Simulation summary

protactinium osmium rhodium phosphide (Pa3Os2RhP3) [#156], wavelength: 633, thickness: 10 / r²SCAN, from the optical spectrum / plasma energy of the free electrons: 2.85 eV
Re7B3 [P63mc], wavelength: 633, thickness: 10 / r²SCAN, from the optical spectrum / plasma energy of the free electrons: 3.16 eV